- CO2 adsorbed on bare Si0.5Ge0.5(100), with buckled dimers (p(2×2)), coverage 0.82 per nm², intact: r2SCAN+rVV10 (remark: one random arrangement of the alloy) net charge of the adsorbed species by Bader partitioning -1.11 e, vacuum-level change caused by the adsorbate 0.59 eV
- 5-layer stack of GaS in AbbA CaaC AbbA CaaC AbbA stacking, stacking listed bottom to top, anions in uppercase: LDA (remark: not checked against measurements; the LDA lacks long-range dispersion) interlayer binding energy per interface 8.46 meV Å⁻²
- O interstitial in amorphous In-Zn-O (In:Zn = 2:1), site geometry at q = 0: peroxide, O(1)–Zn 2.08 Å, O(1)–In 2.18, 2.44 Å, O(2)–In 2.26, 2.27 Å, EF = EC, ½O2 reference: r2SCAN (remark: a learned potential made the glass; not checked against measurements, and a related check on crystals missed; a single hole may be bound too weakly; one site in one model; includes a lasting rearrangement of the glass) energy required to form the defect in charge state -1 0.37 eV
- Ti self-diffusion along the (10-11)[1-210] symmetric tilt grain boundary in hcp Ti: PBEsol (remark: the same calculation in r2SCAN missed its lab check) Em^vac along [1-210] for Ti 0.29 eV, Ti SIA migration energy along [1-210] 0.22 eV, Ti SIA migration energy along [10-1-2] 0.66 eV
- surface reaction CH3CH(CH3)NCHCNC(CH3)CH3(ads) + O(ads) → CH3CH(CH3)NCHCNC(CH2)CH3(ads) + OH(ads) on Ni(111): optB88-vdW//rev-vdW-DF2 (remark: the same calculation in rev-vdW-DF2 missed its lab check) ETS − EIS, with the reactants adsorbed separately as the initial state 0.86 eV
- CH3C(CH2)(CH3)N on Si-terminated TaSi2(10-12): rev-vdW-DF2 net charge of the adsorbed species by Bader analysis -2.04 e, adsorbate-induced work function change, one adsorbate per 1.53 nm² -0.49 eV, highest unscaled harmonic adsorbate frequency ω_max 3017 cm^-1
- regular O atom near the interface of amorphous Al2O3 on ZnO(11-20), 2.1 Å into the amorphous Al2O3 from interface 1, total charge +1, reaction: O-H → H on another O, sought towards the channel's middle: HSE06 (remark: one path at one site in one model; the bonds that change differ from those named; not checked against measurements) energy barrier from the initial state to the transition state 1.58 eV, activation energy for the reverse reaction, Ea,r 1.70 eV, ΔE_rxn -0.13 eV
- a-InGaZnO4 at a low density of 5.53 g/cm³, In atom (with a share of the trapped electrons; neighbours O at 2.02, 2.21 and 2.32 Å; nearest metal Zn at 2.43 Å; 2.98 Å from the defect) at an O vacancy holding one H (charge -1; as H on metal; the missing O was bonded to 3 In and 1 Ga; nearest metals Ga at 1.9 Å, In at 2.6 Å, In at 2.7 Å, In at 3.1 Å and Ga at 3.2 Å): LAK ΔSCF on r2SCAN geometries (remark: not checked against measurements; a learned potential made the glass; metals trap two of the electrons, and in HSE06 such forms are almost never as stable as charge +1; includes a lasting rearrangement of the glass; without the cell's charged background, about 0.2 eV higher per unit of positive charge) indium 3d core-level binding energy minus its mean value in the film without defects -0.32 eV
- wurtzite GaN with 33.3% La on the cation sublattice, (0001) film, -3% epitaxial strain, one Ga32La16N48 SQS supercell: r2SCAN+rVV10 (remark: not checked against measurements; functionals disagree widely) kt² 0.8 %
- wurtzite AlN with 8.33% B on the cation sublattice, zero stress, one Al44B4N48 special quasirandom structure (SQS), single-domain: HSE06 (remark: not checked against measurements) piezoelectric constant e33 1.44 C/m², piezoelectric constant e31 -0.56 C/m², piezoelectric constant e15 -0.26 C/m², effective thin-film piezoelectric coefficient e31,f -0.98 C/m²
- Mo(110) with its terrace covered by 3.6 Cl per nm², etch step *MoCl2 + *Cl → MoCl3(g) (the Mo is an adatom, and takes Cl from the terrace), surface area of 1.12 nm² per cell: r2SCAN+rVV10 (remark: other bonds change too) r(Mo-Cl) at the TS, bond formed 2.92 angstrom, Mo–Cl separation at the saddle point (shortest of 3 bonds broken in the reaction) 2.61 angstrom, length of the longest of 3 scissile Mo-Cl bonds in the transition-state geometry 4.22 angstrom, lower bound on the imaginary frequency of the first-order saddle point 103 cm^-1
- V_O + 2 N (replacing 2 O beside the vacancy) near the a-InGaZnO4/a-SiO2 interface (model no. 2), 1.2 angstroms inside the InGaZnO4 (amorphous) from interface 1: HSE06 (remark: one site in one model) total spin moment in charge state +1 1 μB, Hirshfeld spin moment of the N atom carrying the most spin, charge state +1 0.81 μB
- gas-phase dissociative ionization e⁻ + Ru(allyl)Cl(CO)2 → Ru(allyl)(CO)2⁺ + Cl + 2 e⁻: r2SCAN-D4//ωB97X-D3(BJ) (remark: not checked against measurements) thermochemical threshold Eth(0 K) 10.53 eV
- gaseous CrBr⁻, septet, anion of: chromium monobromide: ωB97M-V//ωB97X-D3(BJ) (remark: the quintet is spin-contaminated, so the true gap may differ much; a ground state's spin is unsure) electronic energy at spin multiplicity 5 referenced to multiplicity 7 0.07 eV
- gas-phase reaction RuF5 + SiH4 → RuHF4 + SiH3F: PBE0-D3(BJ) absolute wavenumber of the transition state's imaginary normal mode 219 cm^-1, d(Si-H) of the breaking bond in the transition state 1.707 angstrom, d(Ru-F) of the breaking bond in the transition state 1.954 angstrom, RTS(Ru-H) for bond formation 1.730 angstrom, RTS(F-Si) for bond formation 1.993 angstrom
- monoclinic ZrO2 in P21/c, Rh on Zr's site, net spin 0 μB at charge -1 and 1 μB at charge -2: HSE06 (remark: one charge is never the lowest (negative U)) E(−/2−) - E_VBM 4.02 eV, E_CBM - E(−/2−) 1.27 eV
- β-Si3N4 in P63/m, Ti on Si's site next to a vacancy of N, charge 0, spin 1/2, on the N site with 3 Si at a mean 1.73 Å, about Cs symmetry, nucleus: Ti with 4 N at 1.91 to 2.75 Å, part of the defect and with the most spin: r2SCAN on HSE06 geometries (remark: transition-metal guests' couplings missed their lab check; much of the isotropic part may be the PAW potential's error; the orbital term is left out, and may be large; in a test radical the isotropic part was over 25% off the all-electron value) A_iso(⁴⁷Ti) 3.09 MHz
- sinoite (disilicon dinitride oxide), interstitial Fe, chemical potentials referenced to the elemental phases: r2SCAN with HSE06 band edges (remark: a lower state may be missing; not checked against measurements) energy of defect formation with the Fermi level at the gap centre 3.45 eV, defect charge state q (EF at midgap) 1 e
- amorphous Ga-Zn-O with Ga:Zn = 1:2, Zn atom (neighbours O at 1.90, 1.97, 2.01 and 2.07 Å; nearest metal Ga at 2.74 Å; 2.32 Å from the defect) at interstitial H (charge 0; as H on metal; nearest metals Zn at 1.8 Å, Zn at 2.3 Å, Zn at 2.4 Å, Ga at 2.7 Å and Ga at 2.8 Å): HSE06 on r2SCAN geometries (remark: a learned potential made the glass; the structure isn't a minimum in HSE06; the isotropic part lacks core polarization; this form is never the stable one in HSE06) ⁶⁷Zn isotropic hyperfine parameter A_iso -12.3 MHz, principal value of A(⁶⁷Zn) with the smallest magnitude -10.5 MHz, principal ⁶⁷Zn hyperfine coupling constant of intermediate magnitude -12.7 MHz, largest-magnitude ⁶⁷Zn A-tensor principal component -13.8 MHz
- isolated platinum adatom on TiN(111) with NH groups filling all nitrogen sites of the next growth layer, unreacted adsorbed state: r2SCAN+rVV10 (remark: this method missed its lab check; rests on an intact structure that is metastable against reacting with the surface; an idealized termination) atomic binding energy to the surface, referenced to the atom in vacuum (positive if bound) 2.21 eV
- 4H-SiC in P63mc, interstitial C next to interstitial C, 4H polytype, charge +2, Cs symmetry, local vibrational mode: the highest of 4, shared by the defect's C and C: RPBE at r2SCAN's lattice harmonic vibrational frequency 1788 cm^-1
- TiSi2 in Fddd, free-standing 0.47 nm diameter [100] nanowire, with a the shortest axis and c the longest, 6 atoms per repeat, as Ti2Si4: RPBE on rescaled r2SCAN geometries (remark: partly reconstructed from the ideal cut; another spin state competes) Fermi-level DOS per atom 0.455 states/(eV atom)
- amorphous In-Ga-O with In:Ga = 1:1, In atom (bonded to 6 O; 3.41 Å from the defect) at interstitial H (charge +1; as a hydroxyl; nearest metals Ga at 2.5 Å, Ga at 2.7 Å, In at 2.7 Å, In at 2.7 Å and Ga at 2.8 Å): r2SCAN (remark: such values missed their lab check, which had only other elements; a learned potential made the glass) ¹¹⁵In nuclear quadrupole coupling constant (C_Q) 72 MHz, EFG asymmetry parameter η 0.39
- P substituting for one Ni atom at a depth of 0.3 Å in Ni/Si-terminated NiSi(111), b < a < c setting, P relaxes off-site: rev-vdW-DF2 (remark: this method missed its lab check on pure metals) incorporation energy of P in place of Ni (P supplied by gaseous PH3 minus 3/2 H2, removed atom added to the ferromagnetic Ni crystal) 0.13 eV, segregation energy relative to the equivalent site 4.0 Å below the surface (negative if this site is favored) -2.13 eV